formula; symmetry; system; method; result
CsGeSe2; C2/m; -; r2SCAN+rVV10; "G-modulus 7 GPa; Young's modulus E 18 GPa"
Ba3Pu2O7; Cmc2_1; -; r2SCAN+rVV10; formation enthalpy -3.30 eV atom⁻¹
RbKNaTlF6; P-1; -; r²SCAN; formation enthalpy -2.62 eV atom⁻¹
CdMn2FeTe4; I-42m; -; r2SCAN+rVV10; average volume per atom 30.9 Å³ per atom
TiSi2(BH4)4F8; F-43m; -; r2SCAN+rVV10; average volume per atom 10.5 Å³ per atom
PaCo; Cmcm; (101) face, spin polarisation off; r2SCAN+rVV10; work function φ 3.51 eV
V2F9; Pc; -; a learned potential, on a structure that the potential relaxed and DFT didn't; "V_MLIP (MLIP-relaxed geometry, not DFT-relaxed) 13.68 Å³ per atom; energy of formation ΔE_f from a machine-learned interatomic potential at the geometry optimized with that potential rather than DFT -2.678 eV atom⁻¹; energy relative to competing phases from a machine-learning potential, on a geometry optimized with the potential but not with DFT 50 meV per atom"
BaLaMgFeO5; P4mm; -; HSE06; "calculated lowest direct bandgap 3.83 eV; density 5.92 g cm⁻³; energy relative to the most stable decomposition products 34 meV per atom"